{"compound": "FeCo2Si3", "space_group": "P212121", "system": "(010) surface", "method": "DFT-r2SCAN", "work function [eV]": 4.5}
{"compound": "Zr2Ag2Al", "space_group": "P4/mbm", "system": "(101) surface", "method": "DFT-r2SCAN", "work function [eV]": 3.7}
{"compound": "Zr2IrAl3", "space_group": "R-3m, No. 166", "system": "(20-25) face", "method": "DFT-r2SCAN", "work function [eV]": 4.0}
{"compound": "CaYSi2Te6", "space_group": "P312, No. 149", "system": "(0001) face", "method": "r2SCAN+rVV10", "work function [eV]": 6.1}
{"compound": "La2Os", "space_group": "Pnma, No. 62", "system": "(001) face", "method": "DFT-r2SCAN", "work function [eV]": 2.4}
{"compound": "Nb2AuN", "space_group": "Cmcm, No. 63", "system": "(001) face", "method": "DFT-PBEsol", "work function [eV]": 4.1}
{"compound": "YZrRe4", "space_group": "P63mc", "system": "(11-20) surface", "method": "DFT-r2SCAN", "work function [eV]": 4.0}
{"compound": "Zr8C5O4", "space_group": "C2/m", "system": "(20-1) surface", "method": "DFT-r2SCAN", "work function [eV]": 3.0}
{"compound": "Fe5Ni3", "space_group": "P4/mmm, No. 123", "system": "(103) face", "method": "DFT-r2SCAN", "work function [eV]": 4.5}
{"compound": "ScTi2GeN2", "space_group": "R-3m", "system": "(10-14) surface", "method": "DFT-r2SCAN", "work function [eV]": 3.3}
{"compound": "ScTi5N3", "space_group": "C2/m, No. 12", "system": "(001) face", "method": "DFT-r2SCAN", "work function [eV]": 3.7}
{"compound": "TaIr7", "space_group": "P4/mmm, No. 123", "system": "(111) face", "method": "DFT-r2SCAN", "work function [eV]": 5.0}